Simulation summary

Nb3As2Se5 (I-43m) / HSE06 / net spin moment: 0.00 μB/atom